First-principles data

compound; space group; theory; remark; net moment [μB per atom]
monoclinic Cr2GaC; C2/m; DFT-PBEsol; doubtful: it relaxed to a cell whose proportions differ from the given one's by over 8%; 0.38
cubic Ba2NiSeO6; Fm-3m; DFT-PBEsol; not the ground state; 0.20
tetragonal CrCu2Pd; P4/mmm; vdW-DF-cx; -; 1.03
D019 Ni3In; -; DFT (LDA); -; 0.12